crystal  system  functional  remark  result
Al(CH3CH(CH2)CH3)3* + CuCl* → Al(CH3CH(CH2)CH3)3Cl* + Cu* on the Al-terminated θ-CuAl2(001) surface  -  r2SCAN+rVV10//rev-vdW-DF2  this method puts whole depositions too far uphill; the surface itself rearranges  reaction energy (each species adsorbed separately) -0.13 eV
Al(C2H5)2I(ads) → Al(C2H5)2(ads) + I(ads) on Al-terminated Al3Ti(110)  -  RPBE//rev-vdW-DF2  this method puts whole depositions too far uphill  reaction energy (each species adsorbed separately) -0.25 eV
clean W(110) surface  reaction MoOCl4 → MoOCl3* + Cl* at a full inhibitor layer of butanethiol (bound by BuSH → C4H9* + S* + ½ H2; 2.7 per nm²), less one molecule per cell,, supercell area of 1.48 nm²  optB88-vdW//r2SCAN+rVV10  not checked against measurements; other bonds change too  reaction energy (from the separated reactants to the adsorbed products) -5.26 eV
clean Cu(100) surface  reaction BuSH → SH* + C4H9* (BuSH = butanethiol), supercell area of 1.01 nm²  optB88-vdW//r2SCAN+rVV10  not checked against measurements  reaction energy (from the separated reactants to the adsorbed products, with the surface annealed) -1.21 eV